Relaxed structures from a DFT study of the aqueous cleavage of the Ti-O bond of Ti(OH)3-OSi(OH)3 (a cluster model of a silicate of Ti) by HF2⁻; 3 further explicit waters

They can include metastable forms and fragments. Learned potentials proposed many of the starting structures.

An intermediate (2 F, 13 H, 10 O, 1 Si and 1 Ti atoms, charge -1, singlet), relaxed in B3LYP-D4 in a continuum of water:
27
pbc="F F F"
O -0.003 1.163 -3.017
Si -0.283 1.458 -1.426
O -1.87 1.63 -1.115
O 0.593 2.808 -1.163
O 0.2 0.219 -0.458
Ti -0.794 -0.702 1.738
O -1.031 -2.425 0.429
O -2.357 0.016 0.832
O -1.474 -1.371 3.092
F -0.199 0.991 2.397
F 1.02 -1.385 1.811
O 0.855 -3.044 -1.376
O 0.769 3.29 1.481
O 2.522 -1.138 -0.3
H -0.508 0.452 -3.438
H -2.19 1.036 -0.359
H 0.679 3.071 -0.208
H -0.331 -2.635 -0.254
H 1.58 -2.417 -1.154
H 3.442 -0.84 -0.232
H 1.121 -0.126 -0.537
H -3.2 -0.01 1.306
H 0.571 -2.795 -2.269
H 0.401 2.456 1.86
H 0.173 3.991 1.786
H 2.187 -1.274 0.62
H -1.875 -2.418 -0.048

An intermediate (2 F, 13 H, 10 O, 1 Si and 1 Ti atoms, charge -1, singlet), relaxed in B3LYP-D4 in a continuum of water:
27
pbc="F F F"
O 2.185 -0.143 1.433
Si 0.735 0.255 2.068
O 0.763 -0.354 3.605
O 0.591 1.885 2.218
O -0.485 -0.351 1.199
Ti -1.369 -0.692 -0.422
O 0.41 -0.331 -1.518
O -1.905 -1.717 -2.323
O -2.099 0.76 -0.81
F -2.753 -1.736 0.273
F 2.183 -1.838 -0.498
O -0.178 -2.915 -0.379
O 1.28 2.208 -1.444
O -0.835 2.929 0.128
H 2.212 -0.827 0.7
H 0.046 -0.086 4.198
H 0.079 2.34 1.506
H 0.732 0.613 -1.506
H -1.502 -2.602 -2.339
H -1.58 -1.272 -3.122
H 1.185 -0.896 -1.209
H 0.785 -2.664 -0.353
H -0.359 -3.342 0.471
H 2.081 2.225 -0.897
H 0.581 2.622 -0.884
H -1.371 3.736 0.121
H -1.412 2.193 -0.215

The products' complex (2 F, 13 H, 10 O, 1 Si and 1 Ti atoms, charge -1, singlet), relaxed in B3LYP-D4 in a continuum of water:
27
pbc="F F F"
O -2.235 1.35 -3.202
Si -1.319 0.577 -2.084
O -1.792 0.914 -0.54
O 0.19 1.14 -2.354
O -1.463 -1.033 -2.274
Ti 1.346 -1.361 0.509
O 0.132 -2.323 -0.653
O 0.652 -3.243 2.006
O 1.659 -0.011 -0.463
F 1.956 -0.815 2.217
F 2.846 -2.438 0.203
O -0.526 -0.549 1.371
O -0.947 3.23 0.44
O 1.639 2.444 0.705
H -3.187 1.175 -3.22
H -1.549 1.816 -0.179
H -0.317 -3.09 -0.266
H 1.675 1.534 0.308
H 1.146 -3.143 2.835
H -0.878 -1.588 -1.665
H -1.314 3.429 1.315
H -0.33 0.077 2.085
H -1.061 -0.041 0.707
H 0.002 2.983 0.603
H 0.9 -4.121 1.676
H 0.85 0.762 -1.707
H 1.921 2.326 1.625

The reactants' complex (2 F, 13 H, 10 O, 1 Si and 1 Ti atoms, charge -1, singlet), relaxed in B3LYP-D4 in a continuum of water:
27
pbc="F F F"
O 2.459 -0.719 1.357
Si 1.002 -0.691 2.097
O 0.291 -2.157 2.185
O 1.258 -0.278 3.667
O 0.013 0.37 1.35
Ti -0.924 0.926 -0.13
O 0.251 1.986 -0.955
O 2.658 1.479 -1.938
O -2.46 -0.567 0.447
F -1.21 -2.742 0.175
F 2.316 -0.956 -1.196
O -2.238 0.887 -1.925
O -0.216 -0.787 -1.202
O -2.073 2.196 0.545
H 2.456 -0.818 0.358
H -0.292 -2.438 1.421
H 1.83 0.483 3.845
H -0.539 -1.643 -0.802
H 2.63 0.516 -1.667
H 3.372 1.876 -1.416
H 1.174 1.852 -1.324
H -2.477 1.763 -2.269
H -1.841 0.406 -2.67
H 0.791 -0.859 -1.249
H -2.098 -1.507 0.385
H -2.883 1.964 1.026
H -3.249 -0.541 -0.115
